free-standing ZrO2 slab (parent phase: polar orthorhombic Pca21, orientation: (111), cation layers: 5), clean slab with relaxed in-plane lattice vectors, areas from the initial (as-cut) cell, polar axis along [001] | r2SCAN+rVV10 (remark: not checked against measurements) | average bond length in cation layer 1 from the positive polar surface 2.111 angstrom | average bond length in cation layer 2 from the positive polar surface 2.131 angstrom | average bond length in cation layer 3 from the positive polar surface 2.133 angstrom | average bond length in cation layer 4 from the positive polar surface 2.132 angstrom | average bond length in cation layer 5 from the positive polar surface 2.115 angstrom
free-standing (110) slab of nonpolar orthorhombic (Pbcn) HfO2 with 4 cation layers, indexed in a 4.9 × 5.7 × 5.2 Å basis, double-sided H2O adsorption, 3 per side per 39 Å² cell | r2SCAN+rVV10 (remark: not checked against measurements) | layer-averaged bond length for cation layer 1 (layer 1 outermost, both faces averaged) 2.078 angstrom | layer-averaged bond length for cation layer 2 (layer 1 outermost, both faces averaged) 2.082 angstrom